Ag2MgGeS4 in I-4, #82, Li_Mg by r²SCAN with HSE06 band edges (remark: further charges may be stable) => (-/0) defect level above the top of the valence band 0.51 eV, (-/0) defect level below the bottom of the conduction band 1.91 eV
tetradymite-type Bi2Te2Se in R-3m, #166, N_Se by r²SCAN+rVV10 with HSE06 band edges => (-/0) defect level above the top of the valence band 0.00 eV, (-/0) defect level below the bottom of the conduction band 0.70 eV